[r2SCAN on HSE06 geometries] antiferrodistortive O₃SrTi, Os_Ti, charge 0, spin 1, about C1 symmetry, nucleus: O with 1 Os at 1.94 Å, 1 Ti at 2.00 Å and 3 Sr at 2.68 to 2.78 Å, 1.94 Å from the atom with the most spin (remark: some of the distortion may be the host's own): quadrupole coupling eQVzz/h of ¹⁷O = -3.13 MHz, net spin on the atom (in its Voronoi cell) = 0.167 electrons
[optB88-vdW//rev-vdW-DF2] Al adatom on the Rh(211) surface with an initial Al areal density of 5.6 nm⁻², surface cell area 1.07 nm² (remark: the same calculation in rev-vdW-DF2 missed its lab check on clean surfaces): formation energy (against Al(s)) = -1.40 eV, change in adsorption energy from the clean surface (positive if weaker) = 0.76 eV
[HSE06 on r2SCAN geometries] In-Ga-O in the amorphous phase (In:Ga at. ratio 1:1), O atom (bonded to 2 In and 1 Ga; to 3 In and 1 Ga without the defect; 3.31 Å from the defect) at interstitial H (charge +1; as a hydroxyl; nearest metals Ga at 2.5 Å, In at 2.6 Å, In at 2.9 Å, Ga at 3.1 Å and Ga at 3.2 Å) (remark: such values missed their lab check; a learned potential made the glass; the sign means little, as η is near 1): quadrupole coupling C_Q of ¹⁷O = -4.25 MHz
[r2SCAN] grain boundary diffusion of Co in bcc Nb along the Σ5(310)[001] symmetric tilt boundary (remark: this method missed its lab check): energy of the pair of substitutional Co and a vacancy on Nb sites above the most stable state of Co there = 0.71 eV